Simulation summary

Compound; Case; Functional; Remark; Result
β-Si3N4 (0001) with surface densities of 6.0 nm⁻² for OH and 6.0 nm⁻² for NH; "Cl atom (bonded to B; accepting 2 H bonds from O) of intact adsorbed BCl3, adsorbed at an areal density of 0.67/nm²"; PBEsol ΔSCF on r2SCAN+rVV10 geometries; "its lab check passed, but had no case like this; the surface is metastable, as it has a lower form; a bond of the surface opens"; Cl 2p3/2 binding energy (referenced to the vacuum level of the adsorbate-free surface, calibrated to one measured line) 204.34 eV
amorphous HfO2 with 6.7 OH per nm²; "Cl atom (bonded to Si; accepting 2 H bonds from O) of intact adsorbed SiH3Cl, coverage 0.84 per nm²"; PBEsol ΔSCF on r2SCAN+rVV10 geometries; "its lab check passed, but had no case like this; one small patch, and a learned potential made the glass; at best metastable, as a reacted form is lower"; Cl 2p3/2 binding energy (referenced to the vacuum level of the adsorbate-free surface, calibrated to one measured line) 202.79 eV
clean (10-10)-oriented GaN surface; Cl atom (bonded to Ga of the surface) of reacted HCl (split into Cl (on Ga) and H (on N)), adsorbed at an areal density of 1.01/nm²; r2SCAN ΔSCF on r2SCAN+rVV10 geometries; "its lab check passed, but had no case like this; other products may be lower"; Cl 2p3/2 binding energy (referenced to the vacuum level of the adsorbate-free surface, calibrated to one measured line) 203.35 eV
Si(111), with one F on each top Si atom; "Cl atom (in BCl2; bonded to B; one of 2 alike) of reacted BCl3 (split into BCl2F (with F from the slab, with no bond to the surface) and Cl (on Si)), coverage 0.87 per nm²"; PBEsol ΔSCF on r2SCAN+rVV10 geometries; "its lab check passed, but had no case like this; an idealized termination; other products may be lower"; Cl 2p3/2 binding energy (referenced to the vacuum level of the adsorbate-free surface, calibrated to one measured line) 206.05 eV
AlN(0001), with three F for every four top Al atoms; Cl atom (bonded to Al, and to Al of the surface) of intact adsorbed AlMe2Cl, coverage 1.00 per nm²; HSE06 ΔSCF on r2SCAN+rVV10 geometries; "its lab check passed, but had no case like this; the slab has an unscreened polarization field; the slab's own field lowers the top's lines by roughly 0.55 eV against the substrate's; at best metastable, as a reacted form is lower; a bond of the surface opens"; Cl 2p3/2 binding energy (referenced to the vacuum level of the adsorbate-free surface, calibrated to one measured line) 206.24 eV
Ru(0001)-p(2×2)-O (θ = 1/4, hcp sites); "Cl atom (bonded to Ga; one of 2 alike) of intact adsorbed GaCl3, adsorbed at an areal density of 0.99/nm²"; PBEsol ΔSCF on r2SCAN+rVV10 geometries; "its lab check passed, but had no case like this; at best metastable, as a reacted form is lower"; BE(Cl 2p3/2) relative to the Fermi edge with single-line experimental calibration 198.68 eV
Ir(111) (clean surface); "Cl atom (bonded to Nb, and to Ir of the surface; one of 4 alike) of intact adsorbed NbCl5, adsorbed at an areal density of 0.98/nm²"; RPBE ΔSCF on r2SCAN+rVV10 geometries; its lab check passed, but had no case like this; BE(Cl 2p3/2) relative to the Fermi edge with single-line experimental calibration 198.19 eV
fluorinated wurtzite ZnO(10-10), with 11.9 F per nm²; "Cl atom (in Cl4Ta; bonded to Ta; one of 2 alike) of reacted TaCl5 (split into Cl4Ta (on F, O and Zn) and Cl (on Zn)), coverage 0.75 per nm²"; PBEsol ΔSCF on r2SCAN+rVV10 geometries; "its lab check passed, but had no case like this; the surface is metastable, as it has a lower form; other products may be lower"; Cl 2p3/2 binding energy (referenced to the vacuum level of the adsorbate-free surface, calibrated to one measured line) 205.62 eV